DFT results

Within DFT (LDA), the (11-20) surface of PtAu in P-6m2 (6.9 Å film) is found to have a work function Φ of 5.22 eV.
A slab cut parallel to the (100) plane of iron carbide (about 8 Å thick, with Co for the outermost Fe) was studied in revPBE, where its work function Φ equals 3.72 eV.